DFT results

| crystal | system | theory | remark | result |
|---|---|---|---|---|
| bare Ru(0001) | surface Ru atom (bonded to 9 Ru, and to Cl of the adsorbate; level with the adsorbate-free surface's top heavy atom; one of 5 alike) beside reacted SiMeCl3 (split into CH3Cl2Si (on Ru) and Cl (on Ru)), coverage 0.99 per nm² | PBEsol ΔSCF on r²SCAN+rVV10 geometries | its lab check passed, but had no case like this; other products may be lower | Ru 3d5/2 XPS peak position on a Fermi-referenced binding-energy scale calibrated with one measured line 279.78 eV; ruthenium 3d5/2 core-electron binding energy shift (ΔCEBE) from the same level in the substrate -0.22 eV |
| bare RuAl(110) | surface Ru atom (bonded to 6 Al and 4 Ru, and to 2 I and Ti of the adsorbate; 0.4 Å above the adsorbate-free surface's top heavy atom) beside intact adsorbed TiI4, coverage 1.00 per nm² | r²SCAN ΔSCF on r²SCAN+rVV10 geometries | its lab check passed, but had no case like this; partly dissociated, with a bond stretched by over 18%; its calibration, in a metal, may not carry over; at best metastable, as a reacted form is lower | Ru 3d5/2 XPS peak position on a Fermi-referenced binding-energy scale calibrated with one measured line 279.06 eV |